At the r2SCAN meta-GGA level, RaSi₄O₉ (P-6c2, no. 188) shows an average volume per atom of 12.5 Å³/atom.